Simulation summary

DFT-r2SCAN run on NbMn2 (P63/mmc), (21-30) surface finished: surface formation energy = 2.38 J/m²
DFT-HSE06 run on triclinic K3Mn5Al3SbO18 (P1) finished: computed E_g = 2.14 eV